First-principles data

According to HSE06 hybrid DFT, GaAl2N3 (Cmc21) (temperature: 300, grain: 20) has a c-axis lattice thermal conductivity at room temperature from the Boltzmann transport equation with HSE06 of 119.49 W/m·K. At the HSE06 hybrid DFT level, BaGeSi (Pmn21) (temperature: 300) shows a c-axis lattice thermal conductivity at room temperature from the Boltzmann transport equation with HSE06 of 1.01 W/m·K. At the HSE06 hybrid DFT level, PtSrO3 (Cmcm) (temperature: 300) shows a c-axis lattice thermal conductivity at room temperature from the Boltzmann transport equation with HSE06 of 22.85 W/m·K. According to HSE06 hybrid DFT, KAlO2 (potassium aluminate) (Pna21) (temperature: 300) has a c-axis lattice thermal conductivity at room temperature from the Boltzmann transport equation with HSE06 of 2.60 W/m·K.